Simulation summary

Calculations on rock salt GaN with P on 4.17% of the anion sites (Ga48P2N46 cell at its equilibrium lattice parameters) with r2SCAN+rVV10 yield a volume per cation site of 20.83 Å³.
Calculations on Ag on Zn's site next to Na on Zn's site in wurtzite ZnO (space group P63mc) (in its lowest form at each charge) with r2SCAN (remark: not checked against measurements) yield a relaxation volume (charge -1, Fermi level at the valence band top) of 9.9 Å³, a relaxation volume (charge -1, Fermi level at the conduction band bottom) of 8.2 Å³, a slope of the formation energy with tensile biaxial strain in the (001) plane (charge -1, Fermi level at the valence band top) of -77 meV/%, a slope of the formation energy with tensile strain under uniaxial stress along [100] (charge -1, Fermi level at the valence band top, minimum over orientations) of -25 meV/% and a slope of the formation energy with tensile strain under uniaxial stress along [100] (charge -1, Fermi level at the valence band top, maximum over orientations) of -18 meV/%.
With LAK on r2SCAN geometries, we obtain for an O atom (bonded to 3 In and 1 Zn; 2.89 Å from the defect) at interstitial H (charge -1; as a hydroxyl; nearest metals In at 2.5 Å, In at 2.6 Å, In at 2.7 Å, In at 2.7 Å and In at 3.0 Å) in a-InGaZnO (In:Ga:Zn = 10:1:1) (remark: such values missed their lab check; a learned potential made the glass; it may ionize in a larger cell; metals trap two of the electrons, and in HSE06 such forms are almost never as stable as charge +1; includes a lasting rearrangement of the glass) a quadrupole coupling C_Q of ¹⁷O of 3.18 MHz.
Calculations on a Pd_{Si} center in β-silicon nitride (charge -3, spin 1/2, about C1 symmetry, nucleus: N with 3 Si at 1.68 to 2.12 Å and 1 Pd at 2.06 Å, 2.06 Å from the atom with the most spin) with PBEsol on HSE06 geometries yield an isotropic ¹⁴N hyperfine coupling a of 0.78 MHz, an axial ¹⁴N hyperfine coupling b (A∥ = a + 2b) of 2.30 MHz, a quadrupole coupling eQVzz/h of ¹⁴N of 1.07 MHz and a net spin on the atom (in its Voronoi cell) of 0.042 electrons.
Calculations on Be_{Si}-F_{C} in 4H-silicon carbide (space group P6_3mc) (4H polytype, charge 0, spin 1/2, on the hexagonal site of Si and the quasi-cubic site of C, about C1 symmetry, nucleus: Si with 4 C at 1.87 to 1.89 Å, 2.92 Å from the atom with the most spin) with DD-PBE0 on HSE06 geometries (remark: this charge is never the stable one) yield a net spin on the atom (in its Voronoi cell) of 0.028 electrons.
With r2SCAN, we obtain for a Cd_{N} center in Ta4N5 (space group I4/m) (most favorable crystallographically distinct site) a Bader charge of Cd of 0.50 e, a magnetic moment of Cd of 0 μB, a relaxation volume of 7.9 Å³, a shortest Cd-N distance of 2.31 Å and a shortest Cd-Ta distance of 2.79 Å.
Calculations on Se_{As}-H_{i} in zincblende gallium arsenide (space group F-43m) (charge +1, spin 1/2, about C3v symmetry, nucleus: As with 4 Ga at 2.42 to 2.45 Å, 4.61 Å from the atom with the most spin, mean of 3 alike) with PBEsol on HSE06 geometries (remark: this charge is never the stable one) yield a quadrupole coupling eQVzz/h of ⁷⁵As of -8.31 MHz and a net spin on the atom (in its Voronoi cell) of 0.037 electrons.
Calculations on an O atom (bonded to 3 Ga at 1.84 to 1.93 Å) (the higher in coupling of 2 such) in Ga2O3 (amorphous) (pristine, quenched model 7) with r2SCAN with semicore states (remark: such values missed their lab check; a learned potential made the glass) yield a quadrupole coupling C_Q of ¹⁷O of 5.66 MHz.
With r2SCAN+rVV10 with HSE06 band edges, we obtain for As on Se's site in Ge4SeS3 (space group P-1) (an ordered alloy, in the growth that favours it most, with chemical potentials relative to the elements of -0.16 eV for As and -0.48 eV for Se) (remark: not checked against measurements) a formation energy with Fermi level at valence band top (charge +1) of 1.28 eV, a formation energy with Fermi level at valence band top (charge 0) of 1.24 eV, a formation energy with Fermi level at valence band top (charge -1) of 1.38 eV and a formation energy with Fermi level in mid gap of 0.57 eV.
With RPBE//r2SCAN+rVV10, we obtain for the reaction O-Ni(acac)* + H2O + H2O → O-Ni(OH)* + Hacac + H2O (co-reactant's ligand exchange; following O-H* + Ni(acac)2 → O-Ni(acac)* + Hacac; the grafted Ni is bonded to one O and one OH of the surface) on silanol-terminated SiO2(101) in the α-cristobalite structure, αOH = 4.9 OH/nm² (single silanols only) (1.63 nm² surface cell) (remark: not checked against measurements) a co-adsorption energy of both molecules before reaction (negative if bound) of -0.58 eV, a reaction energy (from the separated reactants to the separated products) of 0.54 eV, a reaction energy (from the separated reactants to the adsorbed products, before desorption) of 0.30 eV and a desorption energy of both gaseous products of 0.24 eV.
With RPBE, we obtain for Cu diffusion along the Σ11 (113)[1-10] symmetric tilt grain boundary in fcc Al (remark: the same calculation in r2SCAN missed its lab check) a segregation energy from its most stable site in bulk Al (negative if bound) of -0.05 eV.
With r2SCAN+rVV10, we obtain for AlN (10-10) slab with every top Al bonded to one F and every top N to one H, after 4.3 N/nm² were exchanged, each N for 3 F (0.93 nm² surface cell) (remark: a rebuilt layer, which a real surface needn't reach) a mean Bader charge before the modification (lifted surface Al bonded to 3 F of the added atoms) of 2.53 e and a mean Bader charge after the modification (lifted surface Al bonded to 3 F of the added atoms) of 2.64 e.
With transition-state theory with Eckart tunneling on PBE0-D3(BJ)//ωB97X-D3(BJ), we obtain for the gas-phase abstraction Sc(MeCp)3 + OH → Sc(cyclo[C(CH2)CHCHCHCH])(MeCp)2 + H2O (remark: not checked against measurements; in ωB97M-V at 300 °C it's limited by collisions, so only an upper bound; overstated, as the saddle lies below the reactants) a log10 of the rate constant in cm³ molecule⁻¹ s⁻¹ (100 °C, high-pressure limit) of -9.3, a log10 of the rate constant in cm³ molecule⁻¹ s⁻¹ (200 °C, high-pressure limit) of -9.2, a log10 of the rate constant in cm³ molecule⁻¹ s⁻¹ (300 °C, high-pressure limit) of -9.2 and a log10 of the rate constant in cm³ molecule⁻¹ s⁻¹ (400 °C, high-pressure limit) of -9.1.
Calculations on aqueous Si–N bond breaking in Si(OH)F2–NHSiH3 (model cluster for silicon nitride) by the HO2⁻ ion without breaking its O–O bond (3 additional explicit water molecules, 1 M etchant, associative mechanism) with r2SCAN-D4/SMD//B3LYP-D4 (remark: this method missed its lab check; a deeper minimum may come first, from which it would be higher; ωB97M-V's Si-N barriers are far below those from measured etch rates) yield a Gibbs energy barrier at 25 °C (largest rise from the reactants or any minimum reached first) of 39.3 kJ/mol and a log10 of the Eyring rate per bond in s⁻¹ (25 °C, 1 mol/L of etchant) of 5.9.
With r2SCAN-D4/SMD//B3LYP-D4, we obtain for Si-Ge bond breaking by H2O in the water-solvated Si(GeH3)(OH)2-GeH3 cluster model of SiGe (model with 4 extra explicit waters, reacting associatively in pure water) (remark: this method missed its lab check; in ωB97M-V/SMD it lies below a neighboring minimum, so is no barrier from that side) a Gibbs energy of the third transition state relative to the separated reactants (H transfer, 25 °C) of 27.7 kJ/mol.
Calculations on (10-10) cleavage through a layer of substitutional Re on Ta sites in TaN (tantalum nitride) (space group P-6m2) (WC-type lattice, Re density 2.95 nm⁻² or 1 in 4 primitive plane cells, charge-neutral cell, cut between atomic layers 1.70 Å apart, exposing N on one side and Ta on the other) with r2SCAN (remark: r2SCAN probably overstates the clean faces' magnetism) yield a rigid separation energy (at a rigid opening of 0.25 Å) of 0.652 J/m², a rigid separation energy (at a rigid opening of 0.45 Å) of 1.578 J/m², a rigid separation energy (at a rigid opening of 0.56 Å) of 2.150 J/m², a rigid separation energy (at a rigid opening of 0.65 Å) of 2.618 J/m², a rigid separation energy (at a rigid opening of 0.9 Å) of 3.763 J/m² and a rigid separation energy (at a rigid opening of 1.4 Å) of 5.038 J/m².
Calculations on CH3OH on the Mo/Si-terminated (110) surface of tetragonal MoSi2 with RPBE//rev-vdW-DF2 (remark: the same calculation in rev-vdW-DF2 missed its lab check) yield an adsorption energy (negative if bound) of -0.28 eV and a formation energy (against CH4(g), H2O(g) and H2(g)) of 1.01 eV.
Calculations on gaseous c-C3H6 (name: cyclopropane) with binary-encounter-Bethe (BEB) theory on G0W0 levels//ωB97X-D3(BJ) (remark: this method missed its lab check) yield a peak total electron-impact ionization cross section of 8.35 Å².
Calculations on InAlP2(P-4m2):S_P 1.56%, 3.4×10²⁰ cm⁻³ (neutral dopants arranged periodically in an ordered alloy, cell fixed to the undoped r2SCAN cell) with r2SCAN (remark: not checked against measurements) yield a change from spin-orbit coupling in the Fermi level's depth in the band (undoped host with as many electrons in rigid bands) of 0.023 eV.
With rev-vdW-DF2, we obtain for CHNH(ads) → HCN(ads) + H(ads) on Al-terminated NiAl(100) a N-H distance in the transition state (breaking bond) of 1.67 Å, a magnitude of the transition state's imaginary frequency (rigid slab) of 912 cm-1, a net Bader charge on the adsorbate in the transition state of -2.28 e and a zero-point correction to the forward barrier of -0.20 eV.
Calculations on an In atom (with a share of the trapped electrons; neighbours O at 2.09, 2.22, 2.24 and 2.27 Å; nearest metal Ga at 2.66 Å; 2.82 Å from the defect) at an O vacancy holding one H (charge -1; as H on metal; the missing O was bonded to 1 In and 2 Ga; nearest metals Ga at 2.0 Å, Ga at 2.2 Å, In at 2.3 Å, In at 2.8 Å and In at 3.5 Å) in amorphous In-Ga-O with In:Ga = 1:1 with r2SCAN (remark: a learned potential made the glass; metals trap two of the electrons, and in HSE06 such forms are almost never as stable as charge +1; includes a lasting rearrangement of the glass) yield a gain of s electrons in the atom's sphere (relative to the same atom without the defect) of 0.10.
With r2SCAN ΔSCF on r2SCAN+rVV10 geometries, we obtain for a Br atom (bonded to 2 La of the surface; accepting an H bond from O) of reacted HBr (split into Br (on La) and H (on O)) on clean h-La2O3(0001) surface (areal coverage of 0.83 per square nanometer) (remark: not checked against measurements; other products may be lower; a little less sure, as it converged slowly) a core-level Br 3d5/2 binding-energy shift (relative to Br bonded to H in gaseous HBr) of -4.49 eV and a final-state (screening) part of the Br 3d5/2 shift (relative to Br bonded to H in gaseous HBr) of -2.29 eV.
With r2SCAN, we obtain for an O atom (bonded to 2 Ga and 1 Zn; 3.07 Å from the defect) at an O vacancy holding one H (charge +1; as H on metal; the missing O was bonded to 2 Ga and 1 Zn; nearest metals Ga at 1.8 Å, Ga at 2.7 Å, Zn at 3.0 Å, Zn at 3.5 Å and Ga at 3.6 Å) in amorphous Ga-Zn-O with Ga:Zn = 1:1 (remark: not checked against measurements; a learned potential made the glass; without the cell's charged background, about 0.2 eV higher per unit of positive charge; with the core hole its sign may differ) an initial-state O 1s binding-energy shift (relative to its element's mean in the defect-free film) of 0.76 eV and an initial-state O 1s binding-energy shift (relative to the same atom without the defect) of 0.22 eV.
With RPBE, we obtain for diffusion of H along the Ir(111)–α-quartz SiO2(0001) coincidence boundary, SiO2 being O-terminated (13:4 coincidence cell, rotation angle 13.9°, SiO2 strained by -0.4% and -0.4%) (remark: the same calculation in r2SCAN missed its lab check; an idealized interface) an energy of the substitutional H above the most stable state of H there of 0.95 eV and an energy of the interstitial H above the most stable state of H there of 0.00 eV.
With PBEsol on HSE06 geometries, we obtain for Mg_{Hf}-W_{Hf} in ordered Hf0.5Zr0.5O2 (space group Pc) (polar orthorhombic polymorph, (001) planes occupied alternately by hafnium and zirconium, defect with net charge -1, electron spin 1/2 and symmetry close to C1) a net spin on all the Hf atoms of 0.01 electrons, a net spin on all the Mg atoms of 0.00 electrons, a net spin on all the O atoms of 0.25 electrons, a net spin on all the W atoms of 0.68 electrons and a net spin on all the Zr atoms of 0.07 electrons.
Calculations on an O atom (bonded to 2 In and 2 Zn at 1.96 to 2.30 Å) in amorphous In-Zn-O with In:Zn = 2:1 (pristine, quenched model 8) with r2SCAN with semicore states (remark: such values missed their lab check; a learned potential made the glass) yield a quadrupole coupling C_Q of ¹⁷O of 1.87 MHz.
With RPBE on r2SCAN geometries, we obtain for vacancy-mediated Rh diffusion in Ta2N (ditantalum nitride) (space group P-31m) (substitutional on the Ta site, paired with V_Ta) (remark: the same calculation in r2SCAN missed its lab check) an activation energy of diffusion at a fixed vacancy concentration of 2.72 eV.
Calculations on an O atom (bonded to 1 In and 2 Ga; 2.55 Å from the defect) at interstitial H (charge -1; as H on metal; nearest metals In at 1.9 Å, In at 1.9 Å, Ga at 3.2 Å, Ga at 3.3 Å and Ga at 3.3 Å) in amorphous In-Ga-Zn oxide (In:Ga:Zn = 3:1:1) with r2SCAN (remark: such values missed their lab check; a learned potential made the glass; usually not the lowest form at this charge) yield a quadrupole coupling C_Q of ¹⁷O of 3.81 MHz and a field-gradient asymmetry η of 0.43.
Calculations on the reaction Al-O + HF → Al-F + H-O of one molecule with one Al-O bond in amorphous MgAl2O4 (at one 1.76 Å bond picked for a low transition state, with the attacked Al bonded to 4 O, and the leaving O to 2 Al and 1 Mg at angles of 109° and 151° to the bond) with PBE0-D3(BJ) on r2SCAN+rVV10 geometries (remark: a learned potential made the glass) yield a calculated gap of the cell at Γ (before the molecule comes) of 6.06 eV and a calculated gap of the cell at Γ (with the molecule beside it, before it reacts) of 6.17 eV.
Calculations on RuSi thermal ALD ([RuCl2(CO)3]2/purge/SiH3N(CH3)2/purge) on RuSi(110) (CsCl-type, Ru/Si-terminated) (doses: 10 Pa for 2 s then 100 Pa for 10 s, with 5 s purges) with a mean-field microkinetic model on RPBE//rev-vdW-DF2 (worse than guessing on published processes) (remark: this model missed its lab check; growth from the precursor alone may be false; the model has no sink for the precursor's carbon, so any that stays limits growth; some by-products' volatility is assumed; saturation is unsure, as dense layers rebuild the surface; self-limited growth, off the film's composition, with solid C favoured; the amount may depend on the film's assumed reach; not yet steady) yield a net Ru growth per cycle (300 °C) of 10 atoms/nm² and a net Si growth per cycle (300 °C) of 16 atoms/nm².
With HISS, we obtain for interstitial H in amorphous Ga-Zn-O with an Ga/Zn atomic ratio of 1/2 (model 1 (156 atoms/cell), Fermi level at EC, reservoir ½H2) (remark: a learned potential made the glass; not checked against measurements) a formation energy at the most stable site (charge +1) of -0.14 eV.
With PBEsol (partly with r2SCAN force constants) + T-matrix and Boltzmann transport, we obtain for a Mn_{Ge} center in diamond-cubic germanium (space group Fd-3m) (defect conc. 1E20/cm³, zero charge, 3 unpaired e⁻) (remark: the same calculation in r2SCAN missed its lab check; leaves out scattering by the defect's spin or reorientation; from a small supercell, whose images affect the defect strongly; the host's gap nearly or wholly closes in this functional) a mean phonon-defect scattering rate from the mass change alone (0.5 THz) of 0.00083 ns⁻¹, a mean phonon-defect scattering rate from the mass change alone (1 THz) of 0.015 ns⁻¹, a mean phonon-defect scattering rate from the mass change alone (1.5 THz) of 0.13 ns⁻¹, a mean phonon-defect scattering rate from the mass change alone (2 THz) of 0.97 ns⁻¹, a mean phonon-defect scattering rate from the mass change alone (3 THz) of 2.6 ns⁻¹ and a mean phonon-defect scattering rate from the mass change alone (4 THz) of 0.56 ns⁻¹.